Simulation summary

DFT-HSE06 predicts that Mo6TaZr (Amm2, orthorhombic) has an E_form of -0.03 eV atom⁻¹.
PET-OMat-S (machine-learned potential) predicts that HfGe (Pnma) has an E_form of -0.63 eV atom⁻¹.
DFT-r2SCAN predicts that SbTi3 (Cmcm, orthorhombic) has an E_form of -0.41 eV atom⁻¹.
DFT (LDA) gives PdPtTe6Zn (P312, trigonal) (remark: doubtful: it includes the strain energy of another functional's geometry) an E_form of -0.30 eV atom⁻¹.
TM predicts that Ti3NbCN3 (Amm2) has an E_form of -1.49 eV atom⁻¹.
DFT (LDA) gives N3Ta2W (P-6, hexagonal) (remark: doubtful: it includes the strain energy of another functional's geometry) an E_form of -1.13 eV atom⁻¹.
SG4 gives Ru6In5Sn (Cmmm) an E_form of 0.01 eV atom⁻¹.
SevenNet-0 (machine-learned potential) gives In2Al2NP3 (P3m1) an E_form of -0.21 eV atom⁻¹.
vdW-DF2 predicts that HfO8Si2Ti (I-4m2, tetragonal) has an E_form of -3.15 eV atom⁻¹.
DFT-PBEsol gives AlAu2SnY (P4/nmm, tetragonal) an E_form of -0.64 eV atom⁻¹.
DFT-HSE06 predicts that C4MoSi2Ta (P3m1, trigonal) (P3m1 configuration, 10% heteroatomic pairs) (remark: doubtful: it includes the strain energy of another functional's geometry) has an E_form of 0.12 eV atom⁻¹.
r2SCAN+D3(BJ)-ATM predicts that Sn2Zn3Te2O3 (P1) has an E_form of -0.89 eV atom⁻¹.
DFT (LDA) gives zinc molybdate (C2/c, monoclinic) (remark: doubtful: it includes the strain energy of another functional's geometry) an E_form of -2.22 eV atom⁻¹. Experimentally, ZnMoO4 (P-1) has a formation enthalpy of -1139.7 kJ/mol.
DFT-r2SCAN gives MgSSe2Te3Zn5 (Pm, monoclinic) an E_form of -0.78 eV atom⁻¹.
BEEF-vdW predicts that BiPd8Zn2 (C2/m, monoclinic) (remark: doubtful: it includes the strain energy of another functional's geometry) has an E_form of -0.31 eV atom⁻¹.
DFT-PBEsol gives NaBiTa2O6 (Fm-3m) an E_form of -2.27 eV atom⁻¹.